In4GaPAs4 (R3m); GGA-PBEsol; bulk modulus B_0: 59 GPa
KCsS (#166); PET-OMAD-S (machine-learned potential); bulk modulus B_0: 17 GPa
Al₂La₄O (#139); SevenNet-0 (machine-learned potential); bulk modulus B_0: 57 GPa
CdBeSi₂As₄ (#82); PET-MAD-S 1.6+D3(BJ) (machine-learned potential); bulk modulus B_0: 74 GPa
TiHf₂Se₆ (#164); rVV10; bulk modulus B_0: 36 GPa
PtSO₄ (platinum(II) sulfate) (#82); GGA-PBEsol; bulk modulus B_0: 65 GPa
Ga₂Co₂Ge (#164); SevenNet-0 (machine-learned potential); bulk modulus B_0: 136 GPa
Ni₂ScSi₂ (#69); GGA-PBEsol; bulk modulus B_0: 156 GPa
IrCsSe₂ (#194); SOGGA11; bulk modulus B_0: 42 GPa
Ga₂MnBaGe (#123); WC; bulk modulus B_0: 81 GPa
CuMgSr₂ (#99); PET-OMAD-S (machine-learned potential); bulk modulus B_0: 23 GPa
GaIn₂P₂Sb (#119); GGA-PBEsol; bulk modulus B_0: 60 GPa